DFT results

Within LAK on r²SCAN geometries, a Ga atom (bonded to 4 O; 3.53 Å from the defect) at an O vacancy holding one H (charge +1; as H on metal; the missing O was bonded to 1 In, 2 Ga and 1 Zn; nearest metals Ga at 1.9 Å, Ga at 2.2 Å, In at 2.3 Å, Zn at 2.5 Å and Ga at 3.0 Å) in low-density amorphous InGaZnO4 (4.75 g/cm³) (remark: such values missed their lab check; a learned potential made the glass) is found to have a quadrupole interaction constant C_Q of the ⁷¹Ga nucleus of 10.2 MHz.